Calculated properties

Calculations on the point defect Ge$_{\mathrm{Si}}$ in pentacopper silicide (Cm, No. 8) (substitution level 1/6) with SG4 (remark: doubtful: it includes the strain energy of another functional's geometry) yield an energy of substitution of 0.43 eV.
With HSE06, we obtain for a (10-10) slab of La$_{2}$AsBi (R-3m, No. 166) (7.7 Å slab) a density of electronic states g(E) within roughly 0.2 eV on either side of the Fermi level of 0.184 states/eV per atom.
With LDA, we obtain for a 2D sheet of TiS$_{5}$ (Cmcm, No. 63) (thickness 1 layer) a workfunction of 5.31 eV.
Experiment gives undoped KTaO3 (perovskite, Pm-3m) a band gap of 3.5 eV. Calculations on the point defect Cs$_{\mathrm{K}}$ in cubic perovskite potassium tantalate (substitution level 1/8) with PBEsol yield a theoretical width of the largest electronic gap close to E$_{F}$ of 2.049 eV and a theoretical highest occupied to lowest unoccupied eigenvalue gap of 2.049 eV.
With HSE06, we obtain for the point defect v$_{\mathrm{Cu}}^{0}$ in CuPtF$_{6}$ (P-31c, No. 163) (supercell of 48 atoms) a M$_{tot}$ per cell of 7 μ_B and a max. atomic spin moment m$_{s}$ of 1.140 μ_B.
Calculations on a (100) slab of BaSr$_{2}$Zn$_{4}$ (Immm, No. 71) (6.6 Å slab) with r2SCAN+SOC (remark: doubtful: it includes the strain energy of another functional's geometry) yield a surface energy γ of 0.60 J m⁻².
Calculations on ordered Cd$_{0.6}$Hg$_{0.4}$S (Imm2, No. 44) with r2SCAN yield a lattice parameter a of 4.179 Å, a unit-cell edge length b of 20.86 Å, a lattice parameter c of 5.905 Å, a crystal density of 5.799 g cm⁻³, a mean nearest-neighbour (NN) spacing of 2.551 Å and a separation of the closest pair of atoms of 2.547 Å.
With HSE06, we obtain for Hf2Ti2Ni4Si3Ge (Cm) a mean bond length at the Si site for 4-fold coordination of 2.447 Å and a mean bond length at the Ge site for 4-fold coordination of 2.446 Å.